- La5Ag2In (I4/mcm), neutral In vacancy, 32-atom cell: LDA electronic DOS in a window of about ±0.4 eV centered on the Fermi energy 1.322 states/eV per atom
- Rb2CaZn2SeS3 (Cm): r2SCAN average electron effective mass 0.29 m0
- Y2AuZn5 (P21/m), neutral Y-on-Au antisite, 32-atom cell, from the pure elements: BLYP (remark: doubtful: it includes the strain energy of another functional's geometry) defect formation enthalpy ΔHf 3.02 eV
- L12 Au3Cu, Al atom occupying an Au lattice site (Al_Au), 1/24 substitution: r2SCAN electronic DOS in a window of about ±0.4 eV centered on the Fermi energy 0.293 states/eV per atom